[DFT-r2SCAN] monoclinic Zr₂Y₃N₄ [C2/m]: cell volume per atom = 15.3 Å^3/atom
[r2SCAN+rVV10, with independent particles] Ba3Al2Ge3 [Cmcm]: Im(ñ) of the film at 193 nm = 1.87, refractive index n of the film at 193 nm = 0.86
[r2SCAN+rVV10] monoclinic Si₂TeSe [Pm]: width of the spectral range with hyperbolic behavior = 0.00 eV, chroma in the L*a*b* color space = 3, CIE L* = 80, a* value = -1, b* component in CIE L*a*b* color space = 3, flat-surface absorptance averaged over the solar spectrum = 49 %
[DFT-PBEsol] spinel Rh₂MgO₄, carriers: electrons, per-atom: 0.05: superconducting transition temperature at a doping of 0.05 electrons per atom = 1.3 K, anisotropic T_c at a doping of 0.05 electrons per atom = 1.2 K, e-ph coupling parameter at an excess electron concentration of 0.05 per atom = 0.38, ω_log at an electron doping of 0.05 e/atom = 38.0 meV
[QSGW with the vertex] tetragonal BiAl₂As [P4̄m2]: quasiparticle band gap from QSGW including vertex corrections = 1.10 eV, minimum vertical gap E_g,dir at the vertex-corrected QSGW level = 1.10 eV
[r2SCAN+rVV10] orthorhombic Mg₄Se₃S [Pmm2]: density ρ = 3.03 g cm⁻³, energy relative to competing phases = 36 meV atom⁻¹, E_coh = 3.80 eV atom⁻¹
[DFT-HSE06] K2BeSnTe4 [I-42m]: calculated smallest direct band-gap energy E_g,dir = 1.72 eV
[DFT-r2SCAN] tetragonal Al₆AgLa [P4/mmm]: density ρ = 4.18 g cm⁻³, energy relative to competing phases = 32 meV atom⁻¹, E_coh = 3.81 eV atom⁻¹, density of states at the Fermi level = 0.25 per eV per atom